Simulation summary

NaLiTa2Se4 [P-3m1, #164] by DFT-r2SCAN => electron effective mass in the ab plane 0.70 m₀, m_e* along c 0.39 m₀
Li4MnSi2O7 [Cc, #9] by r2SCAN+U => volume 10 Å3/atom
CaAl2Se4 [P4/nbm, #125] by DFT-HSE06 => calculated E_g 3.5 eV
PbFe2(SeO3)4 [P1] by r2SCAN+U => Pb-site V_zz 13.0 ×10²¹ V/m², asymmetry parameter of the electric field gradient at Pb 0.32
Ag2HgI4 [I-4, #82] by r2SCAN+rVV10 => number of electrons in occupied 4d states per Ag atom 9.9, centroid of the occupied Ag 4d PDOS (E_VBM = 0) -2.90 eV, number of electrons in occupied 5d states per Hg atom 10, centroid of the occupied Hg 5d PDOS (E_VBM = 0) -6.59 eV, number of electrons in occupied 5p states per I atom 5.4, centroid of the occupied I 5p PDOS (E_VBM = 0) -2.19 eV
Sc6PdAl5 [Cmmm, #65] by DFT-r2SCAN => ρλ along the worst axis 40.0 ×10⁻¹⁶ Ω m²
RbNb2PS10 [Pc, #7] by DFT-r2SCAN => B/G ratio 1.82, longitudinal acoustic velocity 3.01 km s⁻¹, shear sound velocity 1.70 km s⁻¹, average acoustic velocity 1.89 km s⁻¹, Debye temperature (Θ_D) 192 K, κ_L,min 0.42 W/m-K
TaWTe4 [Pmn2_1, #31] by r2SCAN+rVV10 => number of electrons in occupied 5d states per Ta atom 4.1, Ta 5d-band center vs. E_F (occupied states) -2.40 eV, number of electrons in occupied 5d states per W atom 5.1, W 5d-band center vs. E_F (occupied states) -2.46 eV, number of electrons in occupied 5s states per Te atom 1.8, Te 5s-band center vs. E_F (occupied states) -11.36 eV